Formula & Space group & System & Theory & Remark & Result \\
\hline
NiAl & Pm-3m & free-standing 1.21 nm thick (110) film, 6 atomic layers, with 8.6 O atoms/nm² adsorbed in an ordered layer on the top face, 300 K, current along [001], by projection on atomic spheres & DFT (r2SCAN) & - & relative contribution of adsorbed oxygen to the ballistic conductance 1.6 %; relative contribution of atomic layer 1 from the top (aluminum and nickel) to the ballistic conductance 13.0 %; relative contribution of atomic layer 2 from the top (aluminum and nickel) to the ballistic conductance 12.8 %; relative contribution of atomic layer 3 from the top (aluminum and nickel) to the ballistic conductance 16.5 %; relative contribution of atomic layer 4 from the top (aluminum and nickel) to the ballistic conductance 18.3 %; relative contribution of atomic layer 5 from the top (aluminum and nickel) to the ballistic conductance 17.8 % \\
TiN & Fm-3m & free-standing 0.64 nm thick (100) film, 3 atomic layers, with 5.6 O atoms/nm² adsorbed in an ordered layer on the top face, 300 K, current along [011], by projection on atomic spheres & DFT (r2SCAN) & partly reconstructed from the ideal cut & relative contribution of adsorbed oxygen to the ballistic conductance 0.2 %; relative contribution of atomic layer 1 from the top (titanium and nitrogen) to the ballistic conductance 19.4 %; relative contribution of atomic layer 2 from the top (titanium and nitrogen) to the ballistic conductance 38.1 %; relative contribution of atomic layer 3 from the top (titanium and nitrogen) to the ballistic conductance 42.4 % \\
tantalum phosphide & I41md, tetragonal & self-supporting film (orientation (001), thickness 1.71 nm), 12 atomic planes, asymmetric termination (top: Ta), 300 K, I ∥ in-plane <100> axis of higher conductance, from atomic-sphere weights & DFT (r2SCAN) & magnetic here, unlike the bulk, perhaps spuriously; functionals differ widely on its moments & ballistic conductance projected onto layer 7 from the top (Ta), normalised to the total 7.7 %; ballistic conductance projected onto layer 8 from the top (P), normalised to the total 1.5 %; ballistic conductance projected onto layer 9 from the top (Ta), normalised to the total 8.9 %; ballistic conductance projected onto layer 10 from the top (P), normalised to the total 1.9 %; ballistic conductance projected onto layer 11 from the top (Ta), normalised to the total 12.6 %; ballistic conductance projected onto layer 12 from the top (P), normalised to the total 7.9 % \\
copper & Fm-3m, cubic & self-supporting film (orientation (110), thickness 3.03 nm), thickness 24 ML, temperature 300 K, current direction [1-10], resolved by atomic-sphere weights & DFT (r2SCAN) & - & ballistic conductance projected onto layer 7 from the top, normalized to the total 4.3 %; ballistic conductance projected onto layer 8 from the top, normalized to the total 4.2 %; ballistic conductance projected onto layer 9 from the top, normalized to the total 4.2 %; ballistic conductance projected onto layer 10 from the top, normalized to the total 4.1 %; ballistic conductance projected onto layer 11 from the top, normalized to the total 4.2 %; ballistic conductance projected onto layer 12 from the top, normalized to the total 4.2 % \\
cobalt aluminide & Pm-3m, cubic & self-supporting film (orientation (110), thickness 0.8 nm), 4 atomic layers thick, top surface covered by an ordered nitrogen overlayer at 8.9 atoms nm⁻², T = 300 K, current ∥ [001], from atomic-sphere projections & DFT (PBEsol) & the adsorbed layer is unstable against desorbing as molecules & relative contribution of adsorbed nitrogen to the ballistic conductance 7.5 %; relative contribution of atomic layer 1 from the top (aluminum and cobalt) to the ballistic conductance 27.2 %; relative contribution of atomic layer 2 from the top (aluminum and cobalt) to the ballistic conductance 20.3 %; relative contribution of atomic layer 3 from the top (aluminum and cobalt) to the ballistic conductance 17.9 %; relative contribution of atomic layer 4 from the top (aluminum and cobalt) to the ballistic conductance 27.2 % \\
Ir & Fm-3m & free-standing 1.16 nm thick (100) film, 6 atomic layers, with 6.7 O atoms/nm² adsorbed in an ordered layer on the top face, 300 K, current along [011], by projection on atomic spheres & DFT (r2SCAN) & - & relative contribution of adsorbed oxygen to the ballistic conductance 3.3 %; ballistic conductance projected onto layer 1 from the top, normalized to the total 16.7 %; ballistic conductance projected onto layer 2 from the top, normalized to the total 16.2 %; ballistic conductance projected onto layer 3 from the top, normalized to the total 15.3 %; ballistic conductance projected onto layer 4 from the top, normalized to the total 13.7 %; ballistic conductance projected onto layer 5 from the top, normalized to the total 15.4 % \\
ruthenium aluminide & Pm-3m, cubic & suspended 1.56 nm diameter [111]-oriented nanowire, periodic Al37Ru37 cell of 74 atoms, current parallel to the wire at 300 K, weighted by atomic-sphere projections & DFT (r2SCAN) & magnetic here, unlike the bulk, perhaps spuriously; functionals differ widely on its moments; the k-mesh may miscount a channel & ballistic conductance fraction at undercoordinated sites 51.0 % \\
TaN & P-6m2 & free-standing 1.01 nm thick (0001) film, 7 atomic layers, both faces Ta-terminated, 300 K, current along [11-20], by projection on atomic spheres & DFT (r2SCAN) & magnetic here, unlike the bulk, perhaps spuriously; functionals differ widely on its moments; another spin state competes & ballistic conductance projected onto layer 7 from the top (Ta), normalised to the total 43.4 % \\
nickel disilicide & Fm-3m, cubic & suspended 1.66 nm diameter [100]-oriented nanowire, periodic Ni30Si60 cell of 90 atoms, current parallel to the wire at 300 K, weighted by atomic-sphere projections & DFT (r2SCAN) & the k-mesh may miscount a channel & ballistic conductance fraction at undercoordinated sites 59.0 % \\
rhodium & Fm-3m, cubic & self-supporting film (orientation (111), thickness 1.76 nm), 8 atomic layers thick, top surface covered by an ordered nitrogen overlayer at 8 atoms nm⁻², T = 300 K, current ∥ [10-1], from atomic-sphere projections & DFT (r2SCAN) & magnetic here, unlike the bulk, perhaps spuriously; functionals differ widely on its moments; the adsorbed layer is unstable against desorbing as molecules & relative contribution of adsorbed nitrogen to the ballistic conductance 0.8 %; ballistic conductance projected onto layer 1 from the top, normalized to the total 9.4 %; ballistic conductance projected onto layer 2 from the top, normalized to the total 13.4 %; ballistic conductance projected onto layer 3 from the top, normalized to the total 12.7 %; ballistic conductance projected onto layer 4 from the top, normalized to the total 12.3 %; ballistic conductance projected onto layer 5 from the top, normalized to the total 12.3 % \\
CoSi & P213 & free-standing 0.81 nm diameter [110] nanowire, 30 atoms per repeat, as Co15Si15, 300 K, current along the wire, by projection on atomic spheres & DFT (r2SCAN) & magnetic here, unlike the bulk, perhaps spuriously & ballistic conductance fraction at undercoordinated sites 87.0 % \\
CuAl2 & I4/mcm & free-standing 0.96 nm diameter [001] nanowire, 24 atoms per repeat, as Al16Cu8, 300 K, current along the wire, by projection on atomic spheres & DFT (r2SCAN) & partly reconstructed from the ideal cut; very sensitive to the Fermi level & ballistic conductance fraction at undercoordinated sites 77.0 % \\